Formula & Symmetry & Case & Method & Remark & Result \\
\hline
Sc2FeZnB & No. 12 & - & PBEsol & - & DOS near EF (about ±0.4 eV) 0.749 states/eV per atom; spin polarization near EF -15.67 %; highest spin magnetic moment among all atomic sites 0.452 μ_B \\
Pd2Ag7 & No. 189 & indium-on-silver substitution (13-fold site), 1 of 21 replaced & r2SCAN & doubtful & substitutional energy -0.71 eV \\
FeAuZn (100) surface & No. 129 & t_film = 11.8 Å & HSE06 & - & E_vac − EF 4.12 eV \\
Pd3NiSi4 & No. 6 & neutral silicon monovacancy (site 3 of 4), pure-element reservoirs, 32-atom supercell & r2SCAN & - & formation enthalpy 0.71 eV \\